Computed values

crystal, space group, case, method, remark, result
H-covered Si(111), -, "reaction CH3(g) + H* → CH4(g) (abstraction by a radical) at a surface Si atom, 1.15 nm² cell", HSE06-D3(BJ)//r2SCAN+rVV10 with a CCSD(T) cluster correction, not checked against measurements, "adsorption energy before reaction (negative if bound) -0.10 eV; reaction energy (from the separated reactants to the separated products) -1.24 eV; reaction energy (from the separated reactants to the adsorbed products, before desorption) -1.34 eV; desorption energy of the gaseous product 0.10 eV"
"Si3N4(0001) (β phase, clean surface)", -, "band of the C-H stretch of CH3 bonded to two Si (the highest in wavenumber of 3 such; one mode per cell) at the reacting site after the step SiMe3(NMe2) → SiMe3* + NMe2*, 1.5 nm² cell", rev-vdW-DF2, the product may have lower forms, mean length of the stretching bonds 1.099 Å
"HfO2(-111) (monoclinic, hydroxylated, terminal OH 2.3/nm², bridging OH 2.3/nm²)", -, "band of the antisymmetric Hf-O stretch of O bonded to two Hf (mixed with the bend of OH bonded to two Hf; one mode per cell) at the reacting site after the step O-H* + HfCp2Cl2 → O-Hf(C5H5)2Cl* + HCl, 1.3 nm² cell", r2SCAN+rVV10, the product may have lower forms, mean length of the stretching bonds 1.956 Å; Cartesian force constant between the bond's two atoms (along the bond) 16.0 eV/Å²; share of the named motion in the band 69 %
amorphous oxide of In and Zn in the atomic ratio 1:2, -, "O atom (neighbours Zn at 1.97 Å (which has 4 O), In at 2.10 Å (6 O), In at 2.14 Å (5 O), In at 2.40 Å (6 O)), defect-free, quenched sample 1, 1 eV broadening, energy scale calibrated to ZnO's measured peak", r2SCAN with a full core hole, not checked against measurements; a learned potential made the glass, peak cross-section of the O K-edge absorption (1st of 3 peaks) 0.97 Mb; peak cross-section of the O K-edge absorption (2nd of 3 peaks) 0.87 Mb; peak cross-section of the O K-edge absorption (3rd of 3 peaks) 0.41 Mb
"product complex (PC) for Ir(CH3O)2F4 + CH3OH → Ir(CH3O)3F3 + HF (protolysis, gas phase)", -, quartet, PW6B95-D3(BJ)//ωB97X-D3(BJ), not checked against measurements; strong spin-orbit coupling is left out, enthalpy at 298 K relative to the separated reactants -65.8 kJ/mol
α-cristobalite SiO2(101) at a hydroxyl coverage of 4.9 nm⁻² (one OH per silanol Si), -, "reaction O-Hf(OiPr)3* → O-HfH(OiPr)2* + Me2C=O (β-hydride elimination; following O-H* + Hf(OiPr)4 → O-Hf(OiPr)3* + iPrOH; the grafted Hf is bonded to one O and one OH of the surface), 1.63 nm² cell", transition-state theory on r2SCAN+rVV10, not checked against measurements; the products lie above the transition state, log10 of the rate constant of crossing the barrier in s⁻¹ (100 °C) -7.5; log10 of the rate constant of crossing the barrier in s⁻¹ (200 °C) -3.1; log10 of the rate constant of crossing the barrier in s⁻¹ (300 °C) -0.3; log10 of the rate constant of crossing the barrier in s⁻¹ (400 °C) 1.8
cubic Y2O3, Ia-3, "Hf on Y's site, on the Y site with 6 O neighbours at a mean 2.28 Å, net spin 1 μB at charge 0 and 0 μB at charge -1, in a metastable form at charge 0", DFT (r2SCAN), the host also self-traps holes; such energies were too low in their lab check, vertical emission energy if radiative (hole capture at charge -1) 3.47 eV
aqueous cleavage of the Ti-N bond of Ti(OH)3-NHTi(OH)3 (a cluster model of the oxidised surface of a nitride of Ti) by water (helped by NH3), -, "3 further explicit waters, etchant at 1 mol/L, hydrolysis", LC-ωPBE-D3(BJ)/SMD//B3LYP-D4, "this method missed its lab check; the change with temperature is unreliable; the metal has fewer neighbors than in many solids, so may react far more easily than its film; the metal may hold too few waters; ωB97M-V's barriers on metals are below measured ones; forms with a further bridge, which can be much lower, were left out", "log10 of the Eyring rate per bond in s⁻¹ (80 °C, 1 mol/L of etchant) 9.5"